When monoclinic NaOH (space group No. 11) (under biaxial strain of -1% in the (001) plane) is calculated with GGA-PBEsol, the wavenumber of the lowest-lying optical phonon at the Brillouin zone centre (negative if imaginary) is -368.8 1/cm, the average ε∞ is 2.437 and the mean long-wavelength refractive index is 1.561. In the lab, unstrained NaOH (orthorhombic, Cmcm) shows a refractive index of 1.47 (at 589 nm, middle principal value).

We ran PET-OMat-S (machine-learned potential) on monoclinic In₆PNAs₂Sb₂ (space group No. 8) (shear strain of +1.2% between the [100] and [010] directions) and found that its strain-induced change in total energy is 0.348 meV/atom and its shear stress is 0.347 GPa.

We ran r²SCAN+D4+SOC on tetragonal MgLiBi (space group No. 129) and found that its DOS near EF (about ±0.2 eV) is 0.188 states/eV per atom.

When cubic Li₈Se₃O (space group No. 221) (constrained to the Li₈S₃O lattice) is calculated with revPBE, the theoretical minimum vertical band gap is 2.622 eV.